an α-In2Se3-type monolayer of AlGaSeTe2 (Te-Al-Se-Ga-Te from the bottom), the polar form is the one with its fourfold metal below, in a form with sixfold metals and the middle anion centred (AbCaB), on the polar form's lattice by LDA (remark: not checked against measurements; the gap closes away from the polar form, so it's sensitive to the k-mesh; the polar form is unstable) -> energy relative to the polar form 258.61 meV per 5-atom cell
an α-In2Se3-type monolayer of Al2S2Se (S-Al-S-Al-Se from the bottom), the polar form is the one with its fourfold metal below, in a form that is polar, but stacked as AbBaC, on its own relaxed lattice by r2SCAN (remark: not checked against measurements) -> energy relative to the polar form 4.48 meV per 5-atom cell
α-In₂Se₃-structured In₂Te₃ single layer, in a form with both metals fourfold, on the polar form's lattice by r2SCAN (remark: not checked against measurements) -> energy relative to the polar form 83.12 meV per 5-atom cell
an α-In2Se3-type monolayer of Al2SSe2 (S-Al-Se-Al-Se from the bottom), the polar form is the one with its fourfold metal below, in a form with sixfold metals and the middle anion centred (AbCaB), on the polar form's lattice by LDA (remark: not checked against measurements) -> energy relative to the polar form 55.10 meV per 5-atom cell